DFT results

Mg substituting for Al at the (211) twin boundary in θ-CuAl2, substituting for Al 1.1 Å from the boundary plane, one solute atom per 0.74 nm²; r²SCAN (remark: not checked against measurements); energy of the segregated solute minus that of the solute on a substitutional site in bulk CuAl2 -0.30 eV